Computed values

Within HSE03, an IrLaMgSi2(100) slab (I-4m2) (6.2 Å film) is found to have a work function of 3.7 eV.
A Mn_Ca center in Ga2Ca2O5 (Ima2) (1 in 8) was studied in HSEsol, where its calculated largest eigenvalue gap in the neighborhood of the Fermi level equals 3.505 eV, its calculated gap between the highest occupied and lowest unoccupied levels equals 3.505 eV, its cell spin magnetic moment equals 5 Bohr magnetons and its largest local spin magnetic moment μ_spin equals 4.385 Bohr magnetons.